When Ir substituting for Sn (IrSn) in SnS2 (tin disulfide) (space group No. 141) (1 out of 8) is calculated with AM05 (remark: doubtful), the total spin moment ms of the cell is 0.327 μB and the maximum atom-resolved spin moment is 0.098 μB.
When Mg7CoGe6O21 (space group P1) (far pair) is calculated with DFT-PBEsol, the total spin moment ms of the cell is 2 μB and the maximum atom-resolved spin moment is 0.738 μB.
We ran DFT (LDA) on Se substituting for P (SeP) (site 1 of 6) in Ga7P6As (space group No. 8) (1 out of 12) (remark: doubtful: it includes the strain energy of another functional's geometry) and found that its substitutional energy is 0.6 eV.
When P substituting for O (PO) (site 3 of 4) in CaZrTi2O7 (space group No. 5) (1 out of 21) is calculated with DFT-HSE06, the average nearest-neighbor distance at the 2-coordinate dopant site is 2.510 angstrom and the volume change per atom is 2.415 %.
We ran DFT (LDA) on Au substituting for Mg (site 2 of 2) in MgHgS2 (space group Cm) (1 in 8) (remark: doubtful: the moment doesn't fit the electron count, so bands are partly filled on this k-mesh) and found that its total spin moment ms of the cell is 0.834 μB and its maximum atom-resolved spin moment is 0.213 μB.
We ran DFT-r2SCAN on Fe2Co2PtNi (space group P-3m1) and found that its density of states within about 0.2 eV of the Fermi energy is 0.512 states/eV per atom, its DOS spin polarization near EF is -49.54 % and its maximum atom-resolved spin moment is 3.135 μB.
When a neutral Ba vacancy (VBa) in BaPtZn (space group No. 194) (simulation box of 24 atoms) is calculated with DFT-r2SCAN, the average nearest-neighbor outward relaxation at the defect site is -0.003 angstrom and the maximum host-atom displacement is 0.096 angstrom.
We ran DFT-HSE06 on a (110) film of MoNi2Zn (about 7 Å thick) and found that its workfunction is 4.3 eV.
We ran SevenNet-l3i5 (machine-learned potential) on Sr3Zn6Al3Si2Ge (space group No. 5) and found that its bulk elastic modulus is 55 GPa.
When neutral Y on the La site (YLa) (site 2 of 3) in La3YO6 (space group No. 187) (simulation box of 30 atoms) is calculated with DFT-r2SCAN, the average nearest-neighbor outward relaxation at the defect site is -0.112 angstrom and the maximum host-atom displacement is 0.113 angstrom.
When Ir5Rh (space group No. 38) is calculated with MS-PBEl, the density of states within about 0.4 eV of the Fermi energy is 1.226 states/eV per atom.
When a neutral Rh vacancy (VRh) (5-fold site) in YRh2As2 (space group No. 129) (simulation box of 30 atoms) is calculated with DFT-HSE06, the density of states within about 0.4 eV of the Fermi energy is 0.381 states/eV per atom.
We ran r²SCAN+SOC on the (10-11) surface of Sc4Ir2Si (space group R-3m) (15.4 Å film) and found that its density of states within about 0.2 eV of the Fermi energy is 0.589 states/eV per atom.
When Au substituting for Pt (AuPt) in Zr2PtSi2 (space group No. 127) (1 out of 6) is calculated with DFT-PBEsol, the density of states within about 0.4 eV of the Fermi energy is 0.432 states/eV per atom.
We ran MS1 on Sc substituting for Ta (ScTa) in MgTiTa (space group No. 129) (1 out of 8) (remark: doubtful: it includes the strain energy of another functional's geometry) and found that its substitutional energy is 0.7 eV.
When Pb substituting for Al (PbAl) in Rh3Al (space group No. 139) (1 out of 8) is calculated with DFT-HSE06, the substitutional energy is 2.4 eV.